Formula & Case & Method & Remark & Quadrupole coupling C_Q of ⁶⁷Zn [MHz] \\
\hline
low-density amorphous structure of InGaZnO$_{4}$ at 5.53 grams per cubic centimetre & Zn atom (bonded to 4 O; 3.21 Å from the defect) at an O vacancy (charge +2; the missing O was bonded to 1 In, 1 Ga and 2 Zn; nearest metals Ga at 2.4 Å, In at 2.5 Å, Zn at 2.5 Å, Zn at 2.8 Å and Ga at 3.2 Å) & HSE06 on r²SCAN geometries & such values missed their lab check; a learned potential made the glass & 38.0 \\
a-In–Ga–Zn–O with cation ratio In:Ga:Zn = 1:1:4 & Zn atom (bonded to 5 O; to 4 O without the defect; 2.30 Å from the defect) at interstitial H (charge +1; as a hydroxyl; nearest metals Zn at 2.3 Å, Zn at 2.5 Å, Zn at 2.5 Å, In at 2.6 Å and Ga at 2.7 Å) & HSE06 on r²SCAN geometries & such values missed their lab check; a learned potential made the glass & 14.2 \\